1. Pb₃V₂O₇ (I4/mmm, no. 139): hybrid DFT (HSE06) net spin moment 0.17 Bohr magnetons per atom